Calculations on HfFe4Al [F-43m] (spins parallel) with PBEsol+SOC yield a magnetic moment per atom of 0.93 μ_B/atom.
With DFT (PBEsol), we obtain for CoMg2PN4 [I-42m] (remark: doubtful) a heat of formation of -0.52 eV/atom.
With DFT (PBEsol), we obtain for Cu2Pt2Co [P-3m1] ([0001] axis strained by +2.4%, remaining dimensions unchanged) (remark: doubtful) a spin-orbit-induced magnetic anisotropy energy (positive for an easy axis) of 0.017 meV per atom and a magnetocrystalline anisotropy energy density (positive for an easy axis) of 0.201 MJ/m³.
With TM, we obtain for Mn2VSi [P4/mmm] a heat of formation of -0.56 eV/atom.
With DFT (PBEsol), we obtain for SrHfO3 [P4mm] a mean atomic volume of 13.8 Å³/atom.
Calculations on SrO2 [Pnma] (+0.5% isotropic strain within the (010) plane) with DFT (r2SCAN) (remark: doubtful: the k-points may have missed a band edge, or a crossing of bands) yield a conduction-band effective mass of 1.07 mₑ.
With hybrid DFT (HSE06), we obtain for Al5NiWTa [Pmm2] a mean atomic volume of 14.7 Å³/atom.
With M05-2X, we obtain for C4H5N2O3P [P21/c] (at 3 gigapascals) a calculated bandgap of 6.81 eV.